Task: estimate the HSE result for the Hf<sub>Si</sub>–H<sub>i</sub> pair in alpha-quartz SiO<sub>2</sub> [P3<sub>2</sub>21] (charge 0, spin 1/2, about C1 symmetry, nucleus: Si with 4 O at 1.60 to 1.62 Å, 3.7 Å from the atom with the most spin) (remark: this charge is never the stable one).
Answer: net spin on the atom (in its Voronoi cell) 0.003 electrons, net s spin on the atom (in its PAW sphere) 0.001 electrons, net p spin on the atom (in its PAW sphere) 0.001 electrons and net d spin on the atom (in its PAW sphere) 0.001 electrons

Q: What does DD-PBE0 on HSE06 geometries give for Cr on Ga's site in beta-Ga2O3 [C2/m] (charge +2, spin 1/2, on the Ga site with 4 O at a mean 1.84 Å, about Cs symmetry, nucleus: Cr with 4 O at 1.67 to 1.71 Å, part of the defect and with the most spin)?
A: The net spin on the atom (in its Voronoi cell) is 1.001 electrons.

Task: estimate the HSE result for the V<sub>O</sub>–V<sub>O</sub> pair in HfSiO<sub>4</sub> [I4<sub>1</sub>/amd] (charge -3, spin 1/2, about C1 symmetry, nucleus: Si with 3 O at 1.71 to 1.75 Å, 2.66 Å from the atom with the most spin).
Answer: net spin on the atom (in its Voronoi cell) 0.112 electrons, net s spin on the atom (in its PAW sphere) -0.005 electrons, net p spin on the atom (in its PAW sphere) 0.012 electrons and net d spin on the atom (in its PAW sphere) 0.015 electrons

Q: What does DD-PBE0 on HSE06 geometries give for interstitial Fe in 4H-SiC [P63mc] (4H polytype, charge +1, spin 3/2, about C3v symmetry, nucleus: Si with 4 C at 1.86 to 1.94 Å and 1 Fe at 2.48 Å, 2.48 Å from the atom with the most spin, mean of 3 alike)?
A: The net spin on the atom (in its Voronoi cell) is 0.004 electrons.